DFT results

PbSc2S4 in Pnma (temperature: 300) was studied in r²SCAN+rVV10, where its lattice thermal conductivity along the most conductive direction at room temperature (BTE, r2SCAN) equals 1.96 W/m-K, its average LTC at room temperature excluding isotope scattering, from r2SCAN Boltzmann transport calculations equals 1.13 W/m-K, its four-phonon (4ph) share of scattering among the phonons responsible for heat transport at room temperature from the Peierls–Boltzmann equation in r2SCAN equals 23 %, its r2SCAN BTE mean free path Λ_50 at 50% thermal conductivity accumulation at room temperature equals 2.0 nm, its a-axis lattice thermal conductivity at room temperature (r2SCAN, phonon BTE) equals 0.74 W/m-K and its b-axis lattice thermal conductivity at room temperature from the Boltzmann transport equation with r2SCAN equals 1.96 W/m-K.

Within r2SCAN meta-GGA, half-Heusler PbAuEr is found to have a theoretical density of 12.40 g/cm3, an energy relative to the most stable decomposition products of -71 meV atom⁻¹ and a Fermi-level density of states of 0.04 per eV per atom.